Simulation summary

- 4H-SiC, silicon-site vanadium complexed with silicon on the carbon site, 4H polytype, charge 0, Cs but nearly C3v symmetry, atom: the defect's Si, with 3 Si and 1 V as neighbours: r2SCAN largest eigenvalue of the on-site force-constant matrix (all other atoms held fixed) 23.4 eV/Å², middle eigenvalue of the on-site force-constant matrix with all other atoms held fixed 22.5 eV/Å², lowest eigenvalue of the single-atom Hessian (all other atoms frozen) 22.2 eV/Å²
- cubic InP (space group F-43m), phosphorus on the indium site complexed with indium-site beryllium, charge 0, Cs symmetry, atom: the defect's Be, with 4 P as neighbours: r2SCAN (remark: further local modes may be missing) largest eigenvalue of the on-site force-constant matrix (all other atoms held fixed) 6.49 eV/Å², middle eigenvalue of the on-site force-constant matrix with all other atoms held fixed 5.88 eV/Å², lowest eigenvalue of the single-atom Hessian (all other atoms frozen) 4.40 eV/Å²